Computed values

BEEF-vdW gives Ba4Pt4In2SnPbGe8 (I4mm) a DOS within ~0.4 eV of E$_F$ of 0.376 states/eV per atom.

HSE06+D3(BJ) predicts that a neutral selenium vacancy (site 2 of 9) in Hf$_4$TaSSe$_9$ (P1, no. 1) (cell size N$_{atoms}$ = 30) has a DOS within ~0.4 eV of E$_F$ of 0.235 states/eV per atom.

PBEsol gives a (110) slab of TiTaMoAl (P4mm, no. 99) (4.6 Å thick film) a surface energy of 2.33 J/m².

HISS gives a nanosheet of 1T-niobium ditelluride (2 monolayers) a DOS within ~0.2 eV of E$_F$ of 0.477 states/eV per atom.

r2SCAN predicts that Cu substituting for Cd in Rb2MgCdF6 (Fm-3m) (1 in 4) has a substitution energy E$_{sub}$ of 2.25 eV.

HSE06 gives the (100) surface of CaLa2O2 (I4/mmm) (8.2 Å film) (remark: doubtful: it includes the strain energy of another functional's geometry) a surface energy of 0.56 J/m².

N12 predicts that a (100) slab of ordered W$_{0.5}$Mo$_{0.5}$ (P4/nmm, no. 129) (4.4 Å thick film) (remark: doubtful) has a DOS within ~0.2 eV of E$_F$ of 0.930 states/eV per atom.

LDA predicts that a (111) slab of Rb$_2$TaCl$_6$ (Fm$\bar{3}$m, no. 225) (11.5 Å thick film) (remark: doubtful) has a work function of 3.63 eV.

r2SCAN+D3(BJ) predicts that a (010) slab of Cu$_2$HgSiS$_3$Se (Cm, no. 8) (7.8 Å thick film) has an electron affinity (EA) of 4.43 eV.

PBEsol predicts that a neutral scandium vacancy in ScTeS (Cmcm, no. 63) (relative to the pure elements, supercell of 36 atoms) (remark: doubtful) has an E$_f$ of 4.05 eV.

r2SCAN gives a (110) slab of Co$_4$ZnGa$_3$ (P4/mmm, no. 123) (6.0 Å thick film) a DOS within ~0.2 eV of E$_F$ of 0.401 states/eV per atom, a spin polarisation near the Fermi level of -7.28 % and a largest atomic spin magnetic moment of 1.582 μ_B.

SevenNet-0 (machine-learned potential) predicts that Mg$_2$HfGeO$_6$ (R3, no. 146) has a shear modulus (VRH average) of 72.61 GPa, a Hill Young's modulus E$_H$ of 187.0 GPa, a highest Gamma-point phonon wavenumber of the calculated cell of 667.6 1/cm, an alloy formation enthalpy from the R$\bar{3}$ parent compounds MgGeO$_3$ and MgHfO$_3$ of 25.50 meV per atom, a Hill-averaged Poisson ratio of 0.287 and an isotropic aggregate V$_P$ of 6.357 km/s.

rMS-RPBEl gives substitutional platinum on the iridium site in NiAs-type IrSb (substituted fraction x = 1/24) a DOS within ~0.4 eV of E$_F$ of 0.475 states/eV per atom.

PET-OMat-S (machine-learned potential) gives Ca$_4$FeMnNiC$_5$ (Cm, no. 8) a shear modulus (VRH average) of 29.84 GPa, a Hill Young's modulus E$_H$ of 78.78 GPa, a highest Gamma-point phonon wavenumber of the calculated cell of 1641 1/cm, a Hill-averaged Poisson ratio of 0.320, an isotropic aggregate V$_P$ of 5.800 km/s and a shear sound speed (polycrystalline) of 2.985 km/s.

r2SCAN predicts that Zr4CuGa (I422) has a length of lattice vector a of 6.893 angstrom and a c-axis length of 4.955 angstrom.

r2SCAN predicts that a (10$\bar{1}$0) slab of MgRh$_2$ (P6$_3$/mmc, no. 194) (8.8 Å thick film) has a DOS within ~0.2 eV of E$_F$ of 0.790 states/eV per atom.

r2SCAN gives substitutional tellurium on the phosphorus site in rocksalt indium(III) phosphide (Fm$\bar{3}$m, no. 225) (substituted fraction x = 1/27) (remark: doubtful) a DOS within ~0.4 eV of E$_F$ of 0.373 states/eV per atom.

HSE06 predicts that Ti2VO6 (P42/mnm) (remark: doubtful) has a theoretical largest eigenvalue gap in the neighborhood of the Fermi level of 2.231 eV.

r2SCAN gives the (11-20) surface of CuAlF6 (R-3) (7.3 Å film) a ⟨d$_{NN}$⟩ of 1.767 angstrom, a slab thickness between the outermost nuclei of 7.855 angstrom and a shortest interatomic distance d$_{min}$ of 1.657 angstrom.

LDA gives SrAu$_3$Ga (P4/nmm, no. 129) a DOS within ~0.4 eV of E$_F$ of 0.338 states/eV per atom.

r2SCAN gives Cr$_2$Pd$_5$Pt (I4/mmm, no. 139) (remark: not the ground state) a magnetization M of 0.78 μB/atom.

r2SCAN predicts that BeZnTe$_2$ (P3m1, no. 156) has a conduction-band effective mass of 0.36 mₑ.

PBEsol+SOC gives Mo substituting for Ti in ilmenite NiTiO3 (R-3) (1 in 8) (remark: not the ground state; doubtful) a total spin moment m$_s$ of the cell of 13.98 μ_B, a largest atomic spin magnetic moment of 1.492 μ_B and a largest absolute orbital contribution to an atom's magnetic moment of 0.145 μ_B.

PBEsol predicts that a (100) slab of MgCeSn$_2$ (I$\bar{4}$2m, no. 121) (8.2 Å thick film) has a work function of 4.00 eV.